ωB97M-V//ωB97X-D3(BJ) gives the Al(CH₃)₂Cl···SiH₂Cl₂ precursor complex on the gas-phase silylation pathway to Al(SiHCl₂)(CH₃)₂ + HCl (singlet) (remark: not checked against measurements) an enthalpy at 298 K with respect to the infinitely separated reactants of -32.6 kJ/mol. PBE0-D3(BJ)//ωB97X-D3(BJ) predicts that the reactant complex of the gas-phase reaction Al(CH3CH(CH3)O)(CH3)2 + cyclo[OSiH2OSiH2OSiH2OSiH2] → Al(OSiH2OSiH2OSiH2OSiH2CH3)(CH3CH(CH3)O)(CH3) (singlet; second reactant: a molecular model of a siloxane ring of four Si; surface modeled: silica) (remark: not checked against measurements) has an enthalpy at 298 K with respect to the infinitely separated reactants of -99.1 kJ/mol.